Computed values

With ωB97X-D3(BJ), we obtain for gaseous YCl2(NMe2)⁻ (doublet, anion of: dichloro(dimethylamido)yttrium) a distance from central Y to ligand Cl of 2.529 Å, an Y–N interatomic distance of 2.147 Å, a Cl–Y–Cl angle of 117 deg, a smallest chlorine–yttrium–nitrogen angle of 108 deg and a largest Cl–Y–N bond angle of 109 deg.
With ωB97X-D3(BJ), we obtain for gaseous YCl2(NEt2)⁺ (doublet, cation of: dichloro(diethylamido)yttrium) a distance from central Y to ligand Cl of 2.397 Å, an Y–N interatomic distance of 2.328 Å, a Cl–Y–Cl angle of 128 deg, a smallest chlorine–yttrium–nitrogen angle of 107 deg and a largest Cl–Y–N bond angle of 110 deg.